formula; symmetry; theory; result
Fe2Pd3CuAl6; P-3m1; PBEsol; total magnetic moment per atom 0.00 μB/atom
Zr21S8; I4/m; r2SCAN; formation energy -0.95 eV atom⁻¹